compound & space group & functional & shear modulus [GPa] & Young's modulus [GPa] \\
\hline
K2Li2Ba4Ag4Po3Te9 & Pmm2 & GGA-PBEsol & 20 & 49 \\